Simulation summary

* Pt2Ag [P21/m], (001) surface, 8.3 Å film: r2SCAN+SOC electronic DOS in a window of about ±0.2 eV centered on the Fermi energy 0.991 states/eV per atom
* La2Pd2SiAs [P-6m2], (11-20) surface, 8.6 Å film: DFT (PBEsol) work function Φ 3.8 eV
* Ti2CoCu(110) surface [Fm-3m], film 8.4 angstroms in thickness: DFT (PBEsol) E_surf 1.8 J/m2
* YCu3P2(11-20) surface [P-3m1], film 3.9 angstroms in thickness: DFT (PBEsol) E_vac − E_CBM 4.1 eV
* NaNiO6I [P312], (11-20) surface, 7.4 Å film: DFT (r2SCAN) E_vac − E_CBM 6.3 eV
* In5Ga2Sb7 [I-4m2], Bi_{Sb} (site 3 of 4), site fraction 1/14: PBEsol0 calculated widest DOS gap near the Fermi level EF 0.842 eV, calculated E_gap (HOMO-LUMO) 0.842 eV
* Rb3NiO2, (100) film, about 9 Å thick, with Cs for the outermost Rb: DFT (PBEsol) net spin moment 0.2 μ_B/atom
* CoRhAs2P2 [Pc]: hybrid DFT (HSE06) formation energy -0.6 eV/atom
* Na2Nb2Se3S [P3m1], neutral S_{i}, 32-atom simulation cell: rev-vdW-DF2 calculated widest DOS gap near the Fermi level EF 0.483 eV, calculated E_gap (HOMO-LUMO) 0.483 eV
* Mg4PdAg2 [R-3m], Hg_{Ag}, site fraction 1/8: rev-vdW-DF2 (remark: doubtful: it includes the strain energy of another functional's geometry) ΔE_sub -0.2 eV
* AlB2-type ZrB2(10-11) surface, film 6.5 angstroms in thickness: DFT (PBEsol) E_surf 3.2 J/m2
* Pb2SSe(101) surface [I41/amd], film 10.7 angstroms in thickness: DFT (PBEsol) E_vac − E_CBM 3.6 eV
* GaAlBAs3 [Pm], Si_{As} (site 6 of 6), site fraction 1/24: DFT (PBEsol) lattice parameter along the a axis 6.659 Å, lattice constant b 3.737 Å, length of lattice vector c 9.327 Å, avg. dopant–NN distance (2 neighbors) 2.066 Å, ΔV_atom/V_atom -0.384 %
* LiNbO3-type LiUO3(11-20) surface, film 10.8 angstroms in thickness: hybrid DFT (HSE06) E_vac − E_CBM 2.8 eV
* CrGaSe3 [P21/m], sheet, 2 layers: r2SCAN+rVV10 (remark: doubtful) conduction-band effective mass 1.14 mₑ
* Ni2AgIn [P-3m1]: DFT (LDA) electronic DOS in a window of about ±0.4 eV centered on the Fermi energy 0.896 states/eV per atom
* CrNi14Cu [P4/mmm], neutral Ni vacancy (site 5 of 5), 32-atom cell: DFT (PBEsol) electronic DOS in a window of about ±0.4 eV centered on the Fermi energy 1.571 states/eV per atom, spin polarization P close to the Fermi level -29.39 %, total spin moment per cell 13.85 μ_B, largest atomic spin magnetic moment 1.087 μ_B
* Co2Pd6Ni(010) surface [Fmmm], film 11.1 angstroms in thickness: EAM (force field) E_surf 1.6 J/m2
* Pt2CuAl [P4/mmm], Li_{Al}, 25% Li doping: DFT (PBEsol) electronic DOS in a window of about ±0.4 eV centered on the Fermi energy 0.404 states/eV per atom
* orthorhombic Pt3Si, Sn_{Si}, site fraction 1/8: DFT (PBEsol) electronic DOS in a window of about ±0.4 eV centered on the Fermi energy 0.311 states/eV per atom
* Cu2Sb-type MnAlGe [P4/nmm], Si substituting for Mn, 25% Si: DFT (r2SCAN) electronic DOS in a window of about ±0.4 eV centered on the Fermi energy 0.407 states/eV per atom, spin polarization P close to the Fermi level -13.28 %, total spin moment per cell 7.319 μ_B, largest atomic spin magnetic moment 2.858 μ_B
* Mn2Al5Ga [Cmmm]: DFT (PBEsol) cell volume per atom 14 Å^3/atom
* Ra2VNbO6 [Fm-3m], neutral Vac_{O}, 30-atom simulation cell: DFT (r2SCAN) (remark: not the ground state) electronic DOS in a window of about ±0.4 eV centered on the Fermi energy 0.165 states/eV per atom, spin polarization P close to the Fermi level 97.60 %, total spin moment per cell 8 μ_B, largest atomic spin magnetic moment 1.863 μ_B
* YZn2Ga(10-10) surface [P63/mmc], film 7.4 angstroms in thickness: DFT (PBEsol) work function Φ 3.1 eV
* BaIrGe [P213]: r2SCAN+SOC electronic DOS in a window of about ±0.4 eV centered on the Fermi energy 0.599 states/eV per atom
* Cd2HgZn3S6 [Pm], neutral Cd_{Zn} (site 1 of 3), 24-atom supercell, elemental reference states: DFT (LDA) (remark: doubtful: it includes the strain energy of another functional's geometry) formation energy 0.2 eV
* NbAu2(11-20) surface [P6/mmm], film 6.9 angstroms in thickness: HISS electronic DOS in a window of about ±0.2 eV centered on the Fermi energy 0.608 states/eV per atom
* Sr2Pt2AlGa3Si2 [C2]: DFT (r2SCAN) cell volume per atom 20 Å^3/atom
* Ti12NiAl3 [P4/mmm]: DFT (r2SCAN) electronic DOS in a window of about ±0.4 eV centered on the Fermi energy 1.171 states/eV per atom
* SrScSb [I4/mmm], neutral V_{Sb}, 30-atom supercell, elemental reference states: PET-OMat-S (machine-learned potential) formation energy 3.6 eV
* BaSnO3 [Imma]: hybrid DFT (HSE06) (remark: doubtful) calculated widest DOS gap near the Fermi level EF 2.602 eV, calculated E_gap (HOMO-LUMO) 2.602 eV [experimental value: BaSnO3 (cubic): band gap 2.95 eV (single crystal, indirect, undoped, optical absorption)]
* Ca2Ti2S5O [Fmm2]: DFT (PBEsol) electronic DOS in a window of about ±0.4 eV centered on the Fermi energy 0.200 states/eV per atom